r2SCAN+rVV10 shifted to the HSE06 gap run on KNaIrCl6 in P-31c finished: calculated onset above band gap = 0.06 eV, onset of direct absorption at 10 per μm = 1.51 eV, direct absorption at 589 nm = 0.00 per μm, efficiency of an ideal solar cell 0.5 μm thick by direct absorption = 24.9 %
r2SCAN shifted to the HSE06 gap run on Ba3PbSn2O9 in No. 164 finished: calculated onset above band gap = 0.48 eV, onset of direct absorption at 10 per μm = 3.45 eV, direct absorption at 589 nm = 5.0 per μm, efficiency of an ideal solar cell 0.5 μm thick by direct absorption = 19.3 %
r2SCAN shifted to the HSE06 gap run on ordered CuIn0.5Al0.5Se2 in No. 121 finished: calculated onset above band gap = 0.03 eV, onset of direct absorption at 10 per μm = 2.39 eV, direct absorption at 589 nm = 6.2 per μm, efficiency of an ideal solar cell 0.5 μm thick by direct absorption = 31.7 %
r2SCAN shifted to the HSE06 gap run on LaCuSe2 in No. 14 finished: calculated onset above band gap = 0.07 eV, onset of direct absorption at 10 per μm = 2.48 eV, direct absorption at 589 nm = 3.3 per μm, efficiency of an ideal solar cell 0.5 μm thick by direct absorption = 25.6 %